Computed values

PBE+D3(BJ) gives a sheet of Mg2SnBr6 in C2/m (2 layers) an energy of cleavage of 0.19 J/m^2. PBE+D3 predicts that a two-dimensional (2D) nanosheet of Ga2 S1 Se1 in P-3m1 (number of layers: 2) has an energy of cleavage of 0.29 J/m^2. PBE+D3(BJ) gives a two-dimensional (2D) nanosheet of 1T-TiSe2 (number of layers: 4) an energy of cleavage of 0.61 J/m^2. MACE-MPA-0+D3(BJ) (machine-learned potential) predicts that a two-dimensional (2D) nanosheet of Cd1 Cl2 in R-3m (number of layers: 3) has an energy of cleavage of 0.21 J/m^2. PET-MAD-S 1.6+D3(BJ) (machine-learned potential) predicts that a sheet of Sb2S3 in R-3m (2 layers) has an energy of cleavage of 0.36 J/m^2. rev-vdW-DF2 gives a two-dimensional (2D) nanosheet of Ge4 S1 Se3 in Pmc21 (number of layers: 2) an energy of cleavage of 0.50 J/m^2. r²SCAN+D3(BJ) gives a two-dimensional (2D) nanosheet of In4 S1 Se3 in C2/m (1 layer thick) an energy of cleavage of 0.25 J/m^2. SevenNet-0+D3(BJ) (machine-learned potential) gives a two-dimensional (2D) nanosheet of C1 Ge2 O2 in I-4m2 (1 layer thick) an energy of cleavage of 0.48 J/m^2. PBE+D4 predicts that a two-dimensional (2D) nanosheet of δ-GaSe (number of layers: 3) has an energy of cleavage of 0.34 J/m^2. rVV10 gives a two-dimensional (2D) nanosheet of O1 Tl2 in R-3m (number of layers: 4) an energy of cleavage of 0.44 J/m^2. rev-vdW-DF2 gives a two-dimensional (2D) nanosheet of C3 Ge2 in R3m (number of layers: 2) (remark: doubtful) an energy of cleavage of 0.53 J/m^2. PBE+D3(BJ) gives a two-dimensional (2D) nanosheet of Cl2 Nb1 S2 in C2/m (number of layers: 2) an energy of cleavage of 0.29 J/m^2. DFT-LDA predicts that a two-dimensional (2D) nanosheet of Mo1 S1 Se1 in P63mc (1 layer thick) has an energy of cleavage of 0.33 J/m^2. PET-OMAD-S+D3(BJ) (machine-learned potential) gives a two-dimensional (2D) nanosheet of Hf1 S1 Se1 in P2/m (1 layer thick) an energy of cleavage of 0.68 J/m^2. SevenNet-l3i5+D3(BJ) (machine-learned potential) predicts that a two-dimensional (2D) nanosheet of Mg1 O6 Sn5 in Pmm2 (1 layer thick) (remark: doubtful: it relaxed to a cell whose proportions differ from the given one's by over 8%) has an energy of cleavage of 0.40 J/m^2. PET-OMAD-S+D3(BJ) (machine-learned potential) predicts that a two-dimensional (2D) nanosheet of Se1 Te1 W1 in Pnma (1 layer thick) has an energy of cleavage of 0.90 J/m^2. rev-vdW-DF2 predicts that a two-dimensional (2D) nanosheet of C in R-3m (number of layers: 2) has an energy of cleavage of 0.38 J/m^2. PBE+D3(BJ) predicts that a two-dimensional (2D) nanosheet of Rh1 Ta1 Te4 in Pmn21 (1 layer thick) has an energy of cleavage of 0.61 J/m^2. rSCAN predicts that a sheet of CrCl3 in C2/m (2 layers) (remark: doubtful: it includes the strain energy of another functional's geometry) has an energy of cleavage of 0.01 J/m^2. RPBE+D3 predicts that a two-dimensional (2D) nanosheet of Ge1 S1 Se1 in P3m1 (1 layer thick) has an energy of cleavage of 0.28 J/m^2. PBEsol+D3(BJ)-ATM predicts that a two-dimensional (2D) nanosheet of S1 Se1 W1 in R3m (number of layers: 2) has an energy of cleavage of 0.81 J/m^2. PET-OMat-S+D3(BJ) (machine-learned potential) predicts that a sheet of 3R-ZrCl2 in R3m (2 layers) has an energy of cleavage of 0.33 J/m^2. PBE+D3(BJ) gives a sheet of NbSnS4 in C2/m (1 layer) an energy of cleavage of 0.42 J/m^2. PBE+D3(BJ) predicts that a two-dimensional (2D) nanosheet of Pd1 S6 Ta2 in C2/m (number of layers: 2) has an energy of cleavage of 0.54 J/m^2.